First-principles data

Task: estimate the r²SCAN+rVV10 result for the (201) face of monoclinic O8 Pb1 Sn3 in P2/m.
Answer: surface energy 1.40 J/m²

Q: What does r²SCAN give for the (102) face of tetragonal Ni1 Sc2 Tc1 in P4/mmm?
A: The surface energy is 1.77 J/m².